Calculated properties

1. Ca2La2Rh3 (space group R-3m): r²SCAN absorption of a small sphere in water (400 to 700 nm) 21 μm²/μm³, absorption of a small sphere in water (700 to 1350 nm) 5.2 μm²/μm³
2. Y3MgAgAu2In2 (space group Amm2): r²SCAN interband ε2 (0.5 eV) 23, interband ε2 (0.75 eV) 28, interband ε2 (1 eV) 35, interband ε2 (1.25 eV) 36, interband ε2 (1.5 eV) 27, interband ε2 (2 eV) 18